{"formula": "AlN with dual cation substitution by Ca (16.7%) and Sn (16.7%) in the layered-hexagonal (h-BN-type) phase, layers held planar", "case": "stress-free, one quasi-random Al32Ca8Sn8N48 cell", "xc": "DFT-LDA", "remark": "not checked against measurements", "total energy difference with respect to the wurtzite phase [meV per formula unit]": 204.0}
{"formula": "cation-anion co-doped bulk Al₀.₇₅Sc₀.₂₅N in the graphite-like hexagonal phase (sheets held planar, Si replacing 2.08% of cations and C replacing 2.08% of anions)", "case": "stress-free, one quasi-random Al35Sc12SiCN47 cell", "xc": "DFT (r2SCAN)", "remark": "not checked against measurements", "total energy difference with respect to the wurtzite phase [meV per formula unit]": 136.7}